When the gas-phase oxidative addition RuH2(PF3)3 + Si2H6 → RuH2(SiH3)2(PF3)3 is calculated with PW6B95-D3(BJ)//ωB97X-D3(BJ) (remark: the same calculation in ωB97M-V missed its lab check on activation energies), the Δ‡H at 298 K (singlet PES, referenced to separated reactants) is -24.7 kJ/mol.